{"compound": "ordered LaCl1.5I1.5", "space_group": "P-6, No. 174", "method": "DFT (LDA)", "electron band mass [m_e]": 1.52}
{"compound": "Be3CdZn2Se6", "space_group": "P3m1, No. 156", "method": "DFT-r2SCAN", "electron band mass [m_e]": 0.21}